{"formula": "Pd9Ta2Zn", "sg": "No. 123", "xc": "r²SCAN", "electrons per atom (filled shells, Ta 5d)": 3.7, "band centre from the Fermi level (filled shells, Ta 5d) [eV]": -4.08, "electrons per atom (filled shells, Pd 4d)": 9.3, "band centre from the Fermi level (filled shells, Pd 4d) [eV]": -3.87, "electrons per atom (filled shells, Zn 3d)": 10, "band centre from the Fermi level (filled shells, Zn 3d) [eV]": -7.49}
{"formula": "Mn2O14P4Si", "sg": "No. 15", "xc": "r²SCAN+U", "electrons per atom (filled shells, O 2p)": 4.9, "band centre from the valence band top (filled shells, O 2p) [eV]": -4.56}